Calculated properties

With r2SCAN meta-GGA, we obtain for W4Mn3 [P6/mmm] a σ_abs/V for a small spherical nanoparticle in water at λ = 400–700 nm of 10 μm²/μm³ and a σ_abs/V for a small spherical nanoparticle in water at λ = 700–1350 nm of 3.2 μm²/μm³.

Calculations on Zr4MoIn3 [P4/mmm] with r2SCAN meta-GGA yield a σ_abs/V for a small spherical nanoparticle in water at λ = 400–700 nm of 11 μm²/μm³ and a σ_abs/V for a small spherical nanoparticle in water at λ = 700–1350 nm of 4.3 μm²/μm³.

With r2SCAN meta-GGA, we obtain for BaAu2In5 [C2/m] a σ_abs/V for a small spherical nanoparticle in water at λ = 400–700 nm of 12 μm²/μm³ and a σ_abs/V for a small spherical nanoparticle in water at λ = 700–1350 nm of 3.2 μm²/μm³.

With r2SCAN meta-GGA, we obtain for In5GaSn [Imma] a σ_abs/V for a small spherical nanoparticle in water at λ = 400–700 nm of 4.0 μm²/μm³ and a σ_abs/V for a small spherical nanoparticle in water at λ = 700–1350 nm of 0.95 μm²/μm³.

Calculations on ScCuAuZn [F-43m] with r2SCAN meta-GGA yield a σ_abs/V for a small spherical nanoparticle in water at λ = 400–700 nm of 29 μm²/μm³ and a σ_abs/V for a small spherical nanoparticle in water at λ = 700–1350 nm of 3.6 μm²/μm³.

Calculations on LaNi3ZnAl [P2/m] with r2SCAN meta-GGA yield a σ_abs/V for a small spherical nanoparticle in water at λ = 400–700 nm of 21 μm²/μm³ and a σ_abs/V for a small spherical nanoparticle in water at λ = 700–1350 nm of 5.3 μm²/μm³.

With r2SCAN meta-GGA, we obtain for Ba2LaRh9 [R-3m] a σ_abs/V for a small spherical nanoparticle in water at λ = 400–700 nm of 15 μm²/μm³ and a σ_abs/V for a small spherical nanoparticle in water at λ = 700–1350 nm of 3.9 μm²/μm³.

Calculations on Au5In6 [C2/m] with r2SCAN meta-GGA yield a σ_abs/V for a small spherical nanoparticle in water at λ = 400–700 nm of 10 μm²/μm³ and a σ_abs/V for a small spherical nanoparticle in water at λ = 700–1350 nm of 2.0 μm²/μm³.

Calculations on TiMnCo2Ir2In2 [P-4m2] with r2SCAN meta-GGA yield a σ_abs/V for a small spherical nanoparticle in water at λ = 400–700 nm of 9.0 μm²/μm³ and a σ_abs/V for a small spherical nanoparticle in water at λ = 700–1350 nm of 3.7 μm²/μm³.

With r2SCAN meta-GGA, we obtain for Sc3Cu2Ga3 [Cmcm] a σ_abs/V for a small spherical nanoparticle in water at λ = 400–700 nm of 21 μm²/μm³ and a σ_abs/V for a small spherical nanoparticle in water at λ = 700–1350 nm of 5.9 μm²/μm³.

With r2SCAN+rVV10, we obtain for Tl2SnTeSe [P21/m] a σ_abs/V for a small spherical nanoparticle in water at λ = 400–700 nm of 7.1 μm²/μm³ and a σ_abs/V for a small spherical nanoparticle in water at λ = 700–1350 nm of 0.98 μm²/μm³.

Calculations on FeNi [P63/mmc] with r2SCAN meta-GGA yield a σ_abs/V for a small spherical nanoparticle in water at λ = 400–700 nm of 14 μm²/μm³ and a σ_abs/V for a small spherical nanoparticle in water at λ = 700–1350 nm of 4.6 μm²/μm³.

Calculations on Ca3Zn8Sn3 [Immm] with r2SCAN meta-GGA yield a σ_abs/V for a small spherical nanoparticle in water at λ = 400–700 nm of 14 μm²/μm³ and a σ_abs/V for a small spherical nanoparticle in water at λ = 700–1350 nm of 3.7 μm²/μm³.

With r2SCAN meta-GGA, we obtain for YIrZn [Pnma] a σ_abs/V for a small spherical nanoparticle in water at λ = 400–700 nm of 12 μm²/μm³ and a σ_abs/V for a small spherical nanoparticle in water at λ = 700–1350 nm of 4.5 μm²/μm³.

With r2SCAN meta-GGA, we obtain for YScIn2 [P4/mmm] a σ_abs/V for a small spherical nanoparticle in water at λ = 400–700 nm of 15 μm²/μm³ and a σ_abs/V for a small spherical nanoparticle in water at λ = 700–1350 nm of 7.1 μm²/μm³.

With r2SCAN meta-GGA, we obtain for pyrite-type rhodium diselenide a σ_abs/V for a small spherical nanoparticle in water at λ = 400–700 nm of 9.1 μm²/μm³ and a σ_abs/V for a small spherical nanoparticle in water at λ = 700–1350 nm of 11 μm²/μm³.